Compound & Symmetry & System & Theory & Remark & Result \\
\hline
TiAg5 & P4/mmm & - & EAM (force field) & - & elastic stiffness c44 45.99 GPa; ν_H 0.368; longitudinal wave velocity of the polycrystalline aggregate 3.914 km/s; v_t (polycrystal) 1.787 km/s; θ_D^el 231.9 K \\
C14 Nb2Co3Si & - & - & PBEsol & - & elastic stiffness c44 96.51 GPa; ν_H 0.285; longitudinal wave velocity of the polycrystalline aggregate 6.948 km/s; v_t (polycrystal) 3.808 km/s; θ_D^el 545.9 K \\
ScMn2Zn4 & I4/mmm & - & MACE-MPA-0 (machine-learned potential) & not the ground state & elastic stiffness c44 36.79 GPa; ν_H 0.242; longitudinal wave velocity of the polycrystalline aggregate 4.251 km/s; v_t (polycrystal) 2.480 km/s; θ_D^el 331.0 K \\
ScCoNiGe2 & I-4m2 & - & SevenNet-0 (machine-learned potential) & - & elastic stiffness c44 27.36 GPa; ν_H 0.407; longitudinal wave velocity of the polycrystalline aggregate 4.969 km/s; v_t (polycrystal) 1.967 km/s; θ_D^el 269.1 K \\
Cd5MgS3Se3 & P3m1 & - & SevenNet-l3i5 (machine-learned potential) & - & elastic stiffness c44 13.45 GPa; ν_H 0.357; longitudinal wave velocity of the polycrystalline aggregate 3.879 km/s; v_t (polycrystal) 1.828 km/s; θ_D^el 202.8 K \\
MoRu5Si4 & P4/mmm & - & PBEsol & - & elastic stiffness c44 91.21 GPa; ν_H 0.312; longitudinal wave velocity of the polycrystalline aggregate 6.920 km/s; v_t (polycrystal) 3.617 km/s; θ_D^el 516.4 K \\
IrNi7 & Fm-3m & - & PBEsol & - & elastic stiffness c44 152.3 GPa; maximum site-projected spin moment 0.778 μ_B; ν_H 0.301; longitudinal wave velocity of the polycrystalline aggregate 5.839 km/s; v_t (polycrystal) 3.115 km/s; θ_D^el 466.8 K \\
ZrScTi2Ni8In4 & I4/mmm & - & PET-OMat-S (machine-learned potential) & - & elastic stiffness c44 71.11 GPa; ν_H 0.341; longitudinal wave velocity of the polycrystalline aggregate 4.982 km/s; v_t (polycrystal) 2.445 km/s; θ_D^el 331.8 K \\
Nb2TiGeC4 & P3m1 & - & MACE-MPA-0 (machine-learned potential) & - & elastic stiffness c44 44.16 GPa; ν_H 0.400; longitudinal wave velocity of the polycrystalline aggregate 5.955 km/s; v_t (polycrystal) 2.433 km/s; θ_D^el 347.4 K \\
TaMnC & P-62m & - & PET-OMat-S (machine-learned potential) & - & elastic stiffness c44 206.3 GPa; ν_H 0.252; longitudinal wave velocity of the polycrystalline aggregate 6.617 km/s; v_t (polycrystal) 3.809 km/s; θ_D^el 574.7 K \\
MgHg4S5 & P3m1 & P3m1-type order, 20% pairs of dissimilar atoms & SevenNet-0+D3(BJ) (machine-learned potential) & - & elastic stiffness c44 9.36 GPa; ν_H 0.405; longitudinal wave velocity of the polycrystalline aggregate 3.240 km/s; v_t (polycrystal) 1.298 km/s; θ_D^el 149.2 K \\
SnGe4Si7 & P3m1 & - & PET-MAD-S 1.6 (machine-learned potential) & - & elastic stiffness c44 39.68 GPa; ν_H 0.252; H_V (empirical estimate) 6.767 GPa; longitudinal wave velocity of the polycrystalline aggregate 5.963 km/s; v_t (polycrystal) 3.434 km/s; θ_D^el 404.8 K \\